- ordered Hf0.25Zr0.25Ti0.5O2 (Cm), -2.4% biaxial strain parallel to (001), zero out-of-plane strain: r²SCAN ⟨dNN⟩ 1.938 Å, shortest center-to-vertex distance in the Zr coordination polyhedron 1.991 Å, longest center-to-vertex distance in the Zr coordination polyhedron 2.121 Å
- Bi2Cu2SbSn (Cm), fixed SnAu2SbBi2 cell: PBEsol ⟨dNN⟩ 2.808 Å, average first-shell bond length around the Cu site 2.933 Å
- AsRh4Zn3 (I4/mmm), fixed Rh4Zn3Sb cell: r²SCAN ⟨dNN⟩ 2.611 Å, mean distance d_avg of the 8 nearest atoms from the As site 2.605 Å
- ordered Sr0.5Ca0.5AuPb (P-3m1), fixed SrCaAu2Sn2 cell: r²SCAN ⟨dNN⟩ 2.967 Å, mean distance d_avg of the 3 nearest atoms from the Pb site 2.781 Å